HSE06 defect energies in mass action gives 4H-SiC, doped with 10^19.95 cm⁻³ Al, grown at 1900 °C with anion share 1 a log10 of the holes per cm³ of 18.85 and a supersaturation of 0.00168 eV.
VASP (PBEsol) predicts that WSe2 with 5% WS2, doped with 10^20.61 cm⁻³ Ta, grown at 1100 °C with anion share 0.8 has a log10 of the holes per cm³ of 20.61, an acceptor level of 0.0804 eV and a supersaturation of -0.316 eV.
Our DFT code (r2SCAN) gives MoSe2 (dopant: Nb, doping density: 10^20.3/cm³, growth: 700 °C at anion share 0.65) a log10 of the holes per cm³ of 20.30, an acceptor level of 0.0840 eV and a supersaturation of -0.170 eV.
Our DFT code (r2SCAN) predicts that BAs, doped with 10^17.7 cm⁻³ Be, grown at 900 °C with anion share 1 has a log10 of the holes per cm³ of 17.58, an acceptor level of 0.0464 eV, a log10 of the solubility per cm³ of 19.52 and a supersaturation of -0.716 eV.
HSE (33% exact exchange) defect energies in mass action gives SnS, doped with 10^18.6 cm⁻³ Na, grown at 300 °C with anion share 1 a log10 of the holes per cm³ of 18.61 and a supersaturation of -0.0952 eV.
VASP (PBEsol with hybrid band edges) predicts that CuI, doped with 10^18.3 cm⁻³ Li, grown at 350 °C with anion share 0.6 has a log10 of the holes per cm³ of 18.92 and a log10 of the compensating charge per cm³ of 18.26.
VASP (PBEsol) predicts that nitrogen-doped ZnTe with a dopant concentration of 10^17.5 cm⁻³, grown at 320 °C with anion share 0 and a hydrogen partial pressure of 10^0 bar has a log10 of the holes per cm³ of 16.12.
VASP (PBEsol with hybrid band edges) predicts that GaP with 20% InP, doped with 10^17.7 cm⁻³ Be, grown at 850 °C with anion share 0.25 and 10^−1 bar of hydrogen, annealed at 550 °C has a log10 of the holes per cm³ of 17.64, an acceptor level of 0.0380 eV, a log10 of the compensating charge per cm³ of 13.65 and a supersaturation of -0.569 eV.
VASP (PBEsol with hybrid band edges) predicts that Ga-doped SiGe (18% Ge, [Ga] = 10^19.18 cm⁻³) grown at 800 °C has a log10 of the holes per cm³ of 19.18, a log10 of the solubility per cm³ of 19.54 and a supersaturation of -0.154 eV.
VASP (PBEsol with hybrid band edges) gives GaSb–GaAs alloy (10% GaAs) doped with Zn to 10^18.85 cm⁻³, grown at 500 °C, anion share 0.7 and a hydrogen partial pressure of 10^−1 bar, with a post-growth anneal at 400 °C a log10 of the holes per cm³ of 18.85, an acceptor level of 0.0118 eV, a log10 of the compensating charge per cm³ of 13.99 and a supersaturation of -0.486 eV.
Our DFT code (r2SCAN) gives CuGaO2–CuScO2 alloy (25% CuScO2) doped with Mg to 10^20.1 cm⁻³, grown at 1000 °C, anion share 0.55, copper share 1 and a hydrogen partial pressure of 10^−2 bar, with a post-growth anneal at 775 °C (remark: hydrogen from H2 or its compound with the anion, whichever gives it the lower chemical potential) a log10 of the holes per cm³ of 19.90, a log10 of the compensating charge per cm³ of 15.54 and a supersaturation of -0.707 eV.
VASP (PBEsol with hybrid band edges) gives GaSe (dopant: Zn, doping density: 10^18/cm³, growth: 900 °C at anion share 0.8) a log10 of the holes per cm³ of 15.21, a log10 of the solubility per cm³ of 18.41 and a supersaturation of -0.171 eV.
HSE (33% exact exchange) defect energies in mass action predicts that CuBr doped to 10^19.4 cm⁻³ with lithium, grown at 212 °C in 10^−3 bar of hydrogen with the anion chemical potential a fraction 1 of the way from the anion-poor to the anion-rich limit, and subsequently annealed at 200 °C (remark: hydrogen from H2 or its compound with the anion, whichever gives it the lower chemical potential) has a log10 of the holes per cm³ of 18.99, a log10 of the compensating charge per cm³ of 12.42 and a supersaturation of -0.216 eV.
VASP (PBEsol) predicts that 4H-SiC, doped with 10^20 cm⁻³ Al, grown at 2100 °C with anion share 1 and 10^−1 bar of hydrogen (remark: hydrogen from H2 or its compound with the anion, whichever gives it the lower chemical potential) has a log10 of the holes per cm³ of 19.40, an acceptor level of 0.160 eV, a log10 of the solubility per cm³ of 20.62 and a supersaturation of -0.607 eV.
HSE (33% exact exchange) defect energies in mass action predicts that GaSb (dopant: Cd, doping density: 10^19.88/cm³, growth: 700 °C at anion share 0.9) has a log10 of the holes per cm³ of 19.88, a log10 of the solubility per cm³ of 20.06 and a supersaturation of -0.0928 eV.
VASP (PBEsol with hybrid band edges) gives BP (dopant: Be, doping density: 10^18.95/cm³, growth: 1100 °C at anion share 1) a log10 of the holes per cm³ of 18.69, a log10 of the compensating charge per cm³ of 16.88 and a supersaturation of 0.348 eV.
VASP (PBEsol with hybrid band edges) predicts that WSe2 doped to 10^17.1 cm⁻³ with arsenic, grown at 1100 °C in 10^−3.5 bar of hydrogen with the anion chemical potential a fraction 0.3 of the way from the anion-poor to the anion-rich limit, and subsequently annealed at 425 °C has a log10 of the holes per cm³ of 16.44, an acceptor level of 0.189 eV and a supersaturation of -0.870 eV.
VASP (PBEsol with hybrid band edges) predicts that a solid solution of 8 mol% MgTe in CdTe, Na-doped at a level of 10^17 cm⁻³, after growth at 600 °C with anion share 0.9 has a log10 of the holes per cm³ of 15.84, an acceptor level of 0.0633 eV, a log10 of the solubility per cm³ of 19.60 and a supersaturation of -0.382 eV.
VASP (PBEsol) gives a sample of ZnSe grown at 475 °C (anion share 0.45) with 10^15.4 N and 10^16 Cl dopant atoms per cubic centimeter a log10 of the holes per cm³ of 4.012 and an acceptor level of 0.0820 eV.
Our DFT code (r2SCAN) gives WS2 (dopant: Nb, doping density: 10^20.7/cm³, growth: 1100 °C at anion share 0.8) a log10 of the holes per cm³ of 20.70, an acceptor level of 0.110 eV and a supersaturation of -0.133 eV.
VASP (PBEsol with hybrid band edges) predicts that GaAs (dopant: Be, doping density: 10^18.02/cm³, growth: 800 °C at anion share 0.35) has a log10 of the holes per cm³ of 17.98, a log10 of the compensating charge per cm³ of 13.47, a log10 of the solubility per cm³ of 19.78 and a supersaturation of -0.758 eV.
Our DFT code (r2SCAN) gives BAs doped to 10^18.5 cm⁻³ with beryllium, grown at 900 °C in 10^−3 bar of hydrogen with the anion chemical potential a fraction 0.25 of the way from the anion-poor to the anion-rich limit, and subsequently annealed at 575 °C a log10 of the holes per cm³ of 18.40 and a supersaturation of -0.464 eV.
HSE with exchange set by host (25% Si, 33% Ge) predicts that as-grown Si:Al (Al concentration 10^19 cm⁻³, growth at 1000 °C) has a log10 of the holes per cm³ of 19.00, an acceptor level of 0.0413 eV and a supersaturation of -0.135 eV.
VASP (PBEsol with hybrid band edges) gives CdTe (dopant: Na, doping density: 10^20.7/cm³, growth: 1000 °C at anion share 1) a log10 of the holes per cm³ of 17.48 and a log10 of the compensating charge per cm³ of 19.94.